Computed values

Ti at the Σ7 symmetric tilt GB with (321) boundary plane and [-111] rotation axis in fcc Cu, Cu-site substitution, d = 3.0 Å from the GB plane, GB area per solute 0.96 nm² by r2SCAN meta-GGA (remark: this method missed its lab check) -> E_seg vs. substitutional solute in bulk Cu (E_seg < 0: segregation favored) -0.24 eV
interfacial Zn in the Cu(111)/two-layer graphene coincidence supercell, substituting on the most compressed Cu site, one solute atom per 0.66 nm², matched at 12:13 surface cells, rotated by 16.1°, graphene strained by -1.5% and -1.5% by r2SCAN+rVV10 (remark: not checked against measurements; an idealized interface, with no sites tried inside the graphene) -> E_seg vs. substitutional solute in bulk Cu (E_seg < 0: segregation favored) 0.05 eV
Zr at the Cu(111)/Ru(0001) coincidence interface, one solute per 0.72 nm² of interface, lattice-matched at 13:12 surface cells with a 16.1° twist, mismatch strain of -2.7% and -2.7% taken up by Ru by RPBE (remark: not checked against measurements; an idealized interface, with no sites tried inside the Ru) -> segregation energy at the preferred site with respect to the substitutional position in bulk Cu (negative = exothermic) -1.08 eV
interfacial Ag in the Cu(111)/N-TaN(0001) coincidence interface (N-terminated TaN, WC structure type), substitutional at the Cu site under greatest compression, 0.66 nm² per solute, 4:3 supercell matching, rotation 30°, in-plane strain in TaN of -0.6% and -0.6% by r2SCAN meta-GGA (remark: not checked against measurements; an idealized interface, with no sites tried inside the TaN) -> E_seg vs. substitutional solute in bulk Cu (E_seg < 0: segregation favored) 0.50 eV
magnesium at the commensurate interface between Cu(111) and the Ta-terminated (0001) surface of trigonal Ta2N, one impurity atom per 0.72 nm², near-coincidence match of 13:9 surface cells, in-plane rotation 13.9°, misfit accommodated by straining Ta2N -1.2% and -1.2% by RPBE (remark: not checked against measurements; an idealized interface, with no sites tried inside the Ta2N) -> segregation energy at the preferred site with respect to the substitutional position in bulk Cu (negative = exothermic) -0.18 eV
F at the Cu(111)/β-Si3N4(0001) coincidence interface, one impurity atom per 0.50 nm², near-coincidence match of 9:1 surface cells, in-plane rotation 0°, misfit accommodated by straining Si3N4 -0.3% and -0.3% by RPBE (remark: not checked against measurements; an idealized interface, with no sites tried inside the Si3N4) -> segregation energy at the preferred site with respect to the substitutional position in bulk Cu (negative = exothermic) -2.70 eV
Ag at the coincidence interface of Cu(111) with N-terminated TiN(111), one solute atom per 0.66 nm², matched at 4:3 surface cells, rotated by 30°, TiN strained by -2.4% and -2.4% by DFT (PBEsol) (remark: not checked against measurements; an idealized interface, with no sites tried inside the TiN) -> segregation energy at the preferred site with respect to the substitutional position in bulk Cu (negative = exothermic) -0.05 eV
Mn at the Cu(111)/Ti(0001) coincidence interface, substituting on the most compressed Cu site, one solute atom per 0.66 nm², matched at 4:3 surface cells, rotated by 30°, Ti strained by -0.6% and -0.6% by r2SCAN meta-GGA (remark: not checked against measurements; an idealized interface, with no sites tried inside the Ti) -> E_seg vs. substitutional solute in bulk Cu (E_seg < 0: segregation favored) 0.02 eV
Mn at the coincidence-site-lattice interface Cu(111)/bcc Ta(110), substituting on the most open Cu site, one solute atom per 0.78 nm², matched at 14:10 surface cells, rotated by 10.2°, Ta strained by 3.1% and -2.7% by r2SCAN meta-GGA (remark: not checked against measurements; an idealized interface, with no sites tried inside the Ta) -> E_seg vs. substitutional solute in bulk Cu (E_seg < 0: segregation favored) -0.10 eV
Ag segregated to the coincidence interface between Cu(111) and N-terminated wurtzite AlN(000-1), solute substitution for Cu at a distance of 0.8 Å from the interface plane, one solute per 0.72 nm², 13:9 surface-cell coincidence, 13.9° rotation, strain on AlN -2.2% and -2.2% by r2SCAN meta-GGA (remark: not checked against measurements; an idealized interface, with no sites tried inside the AlN) -> E_seg vs. substitutional solute in bulk Cu (E_seg < 0: segregation favored) -0.27 eV
Ag at the Cu(111)/3C-SiC(111) coincidence interface with Si-terminated SiC, solute substitution for Cu at a distance of 1.2 Å from the interface plane, one solute per 0.72 nm², 13:9 surface-cell coincidence, 13.9° rotation, strain on SiC -1.4% and -1.4% by r2SCAN meta-GGA (remark: not checked against measurements; an idealized interface, with no sites tried inside the SiC) -> E_seg vs. substitutional solute in bulk Cu (E_seg < 0: segregation favored) -0.05 eV